Computed values

1. ZrCoNiZn (space group F-43m), uniaxially strained by -0.5% along [111]: MS-B86bl density of states within about 0.2 eV of the Fermi level 0.837 states/eV per atom, mean Fermi velocity 2.979 10⁵ m/s
2. MnRu3Ga2 (space group P-3m1): r²SCAN+rVV10 formation energy -0.35 eV per atom
3. Zr2Pt2GaSb (space group I-42d): PET-OMAD-S (machine-learned potential) shear modulus (Hill average) 63.03 GPa, Young's modulus (Hill average) 164.8 GPa, elastic constant C11 211.2 GPa, elastic constant C12 110.0 GPa, elastic constant C13 108.6 GPa, elastic constant C33 207.9 GPa
4. β-tin, uniaxially strained by -1% along [001]: DFT (LDA) density of states within about 0.2 eV of the Fermi level 0.487 states/eV per atom, mean Fermi velocity 12.53 10⁵ m/s, energy relative to the unstrained cell 0.680 meV/atom, uniaxial stress, positive in tension -0.774 GPa